| Formula | Symmetry | System | Method | Remark | Result |
|---|---|---|---|---|---|
| Ir | Fm-3m | decohesion at a (111) layer of lithium atoms substituting for iridium, Γ_Li = 3.91 nm⁻² (1 per 4 primitive 2D cells), cell charge q = 0, cut between atomic planes spaced by 2.22 Å, post-cleavage state with Li on the geometry-optimized surface | r2SCAN | - | work function Φ (of the face with Li) 5.03 eV |
| adsorbate-free Ta(110) | - | C atom (in C14H17Ru; bonded to 2 C, and to 3 Ta of the surface) of reacted Ru(EtCp)2 (split into C14H17Ru (on Ta) and H (on Ta)), at a coverage of 0.81/nm² | r²SCAN ΔSCF on r²SCAN+rVV10 geometries | not checked against measurements; other products may be lower | core-level C 1s binding-energy shift (relative to C bonded to H, 2 C and Ru in gaseous Ru(EtCp)2, the higher in binding energy of 2 such, after adding the adsorbate-free surface's work function) -1.06 eV; initial-state part of the C 1s shift (relative to C bonded to H, 2 C and Ru in gaseous Ru(EtCp)2, the higher in binding energy of 2 such, after adding the adsorbate-free surface's work function) 1.83 eV; final-state (screening) part of the C 1s shift (relative to C bonded to H, 2 C and Ru in gaseous Ru(EtCp)2, the higher in binding energy of 2 such, after adding the adsorbate-free surface's work function) -2.89 eV |
| H interstitial in amorphous In-W-O (In:W = 5:1) | - | 165-atom supercell, sample 1 | HISS | a learned potential made the glass; the activation energy is too high, to judge by measurements on In-Ga-Zn oxides | migration energy for long-range transport measured from the global-minimum site, charge state +1 1.39 eV |
| anatase-type TiO2 with Ti-site co-doping by 2 Zn and 4 Sb per 12 formula units | - | lowest arrangement found, stress-free, space group Cc | DD-PBE0 on r²SCAN+rVV10 geometries | not checked against measurements | calculated band gap 4.76 eV |
| amorphous Ga-Zn mixed oxide with a molar Ga-to-Zn ratio of 1:2 | - | O atom (bonded to 1 Ga and 2 Zn; 3.15 Å from the defect) at an O vacancy holding one H (charge +1; as H on metal; the missing O was bonded to 1 Ga and 2 Zn; nearest metals Ga at 1.8 Å, Zn at 1.9 Å, Zn at 2.4 Å, Zn at 3.3 Å and Zn at 3.4 Å) | HSE06 on r²SCAN geometries | such values missed their lab check; a learned potential made the glass | ¹⁷O QCC (C_Q) 5.39 MHz |
| reaction Ti(CH3)2Cp2* → Ti(cyclo[CCHCHCHCH])(CH3)2(Cp)* + H* on Si/Ti-terminated Ti5Si3(0001) | - | - | harmonic transition-state theory on r²SCAN+rVV10//rev-vdW-DF2 | the same calculation in rev-vdW-DF2 missed its lab check on barriers; run without spin, with rev-vdW-DF2's change with spin added; the program warned about an electronic state; an adsorbate's ring lies on the surface, and has nearly left its metal; the barrier may be too low, as DFT didn't follow the whole path | log10 kb (s⁻¹ per site, unit coverages) at 300 °C -5.3 |
| homogeneous gas-phase protolytic reaction between Ru(NH2)2Cl2 and NH3 producing Ru(NH2)3Cl and HCl | - | - | PBE0-D3(BJ)//ωB97X-D3(BJ) | the same calculation in ωB97M-V missed its lab check on transition metals' reaction enthalpies | molar reaction enthalpy ΔrH at T = 298 K 46.2 kJ/mol |
| transition state of the gas-phase protolysis Ir(acac)(cod) + HCOOH → Ir(HCOO)(cod) + Hacac | - | singlet path; Hacac: acetylacetone (enol), acac: acetylacetonate, cod: 1,5-cyclooctadiene | ωB97X-D3(BJ) | - | magnitude of the imaginary wavenumber 549 cm^-1; sum of Hirshfeld charges on the atoms of the first reactant 0.01 e |
| reactant-side complex (gas-phase silylation, PtCl2(CO)2 + Si2Cl6 → Pt(SiCl3)Cl(CO)2 + SiCl4) | - | multiplicity = 1 | ωB97X-D3(BJ) | - | d(Si–Cl) for the bond formed by the reaction 5.38 Å; Mayer bond order of the Si–Cl bond formed in the reaction 0.00 |
| dissociation of Mo(CH2CHCH2)4* into Mo(CH2CHCH2)3* and CH2CHCH2* on the Mo(110) surface precovered with CH2CHCH2 at 2.9 nm⁻² | - | slab cell with a surface area of 1.75 nm² | r²SCAN+rVV10//rev-vdW-DF2 | the same calculation in rev-vdW-DF2 missed its lab check on clean surfaces' barriers; the layer rearranges into a higher form than its reference, and a lower one may exist; the search may have missed a lower arrangement of the layer; any barrier to entering the layer is left out; no saddle, and the path may rise further | E_max(proposed path) − E(gas-phase reactant) -0.94 eV |
| HfO2 | - | Hf primary knock-on atom (PKA), P2₁/c baddeleyite, a < b < c, β = 99°, CN = 7 (O), 192-atom box at 0 K, primary knock-on aimed ~3° off [-100], 46° from any bond direction, straight-line track 0.9 Å from the O atom lying 3.4 Å ahead | r²SCAN molecular dynamics | - | max. PKA displacement (E_PKA = 35.7 eV) 3.44 Å; max. PKA displacement (E_PKA = 42.8 eV) 3.71 Å; max. PKA displacement (E_PKA = 46.9 eV) 4.62 Å; max. PKA displacement (E_PKA = 51.4 eV) 4.54 Å |
| bare p(2×2)-reconstructed Si0.5Ge0.5(100) surface with buckled dimers | - | one impact of a neutral 50 eV Ar atom, 75° off-normal incidence, trajectory 1.37 Å from Ge 1.4 Å beneath the top and 1.78 Å from Si 0.9 Å beneath the top, 0 K substrate, at the instant the projectile feels the largest force | r²SCAN+rVV10 on r²SCAN geometries | not checked against measurements; one trajectory, not a mean | relative potential energy (reference: substrate at rest, projectile far from the surface) 5.27 eV |